Simulation summary

TeO₂ (tellurium dioxide) in Fdd2, (010) facet, 13.2 Å film by r2SCAN+D4 → E_vac − E_VBM 6.14 eV
V₆MnIn in Pm3̄, Cu_Mn, 1 in 4 by HSE → DOS within ~0.4 eV of EF 0.679 states/eV per atom